DFT results

Within transition-state theory on rev-vdW-DF2 on r2SCAN+rVV10 geometries, the system of one S atom and an unsupported 1H-WSe2 monolayer with one vacant Se site in its upper face (remark: not checked against measurements; bonds of the sheet break open; the atom probably desorbs more easily than it passes; rough, by a factor of ten or more; no tunnelling) is found to have a log10 k_pen (s⁻¹), from where it lands from above, 25 °C of -101.0 and a log10 k_pen (s⁻¹), from where it lands from above, 400 °C of -37.4.